Ga5Ta6 (space group No. 194), neutral Ga(i) center, tantalum-rich, 44 atoms/cell by GGA-PBEsol -> E_f 0.2 eV
AlNi9Ta2 (space group No. 123), neutral Al(Ni) center (site 4 of 4), vs. pure elements, 48 atoms/cell by GGA-PBEsol -> E_f 1.0 eV